| Formula | Symmetry | Method | ΔEf [eV atom⁻¹] |
|---|---|---|---|
| Pb15Zr16PoO48 | Cm | r2SCAN meta-GGA | -2.7 |